DFT results

Rh3Tc in R-3m by a learned potential → cost of the cheapest exchange of two atoms by a learned potential, in cells that it relaxed and DFT didn't -0.17 eV, height of the lowest other order in the smallest cells, or in any if it lies clearly below the crystal, by a learned potential, in cells that it relaxed and DFT didn't 10 meV per atom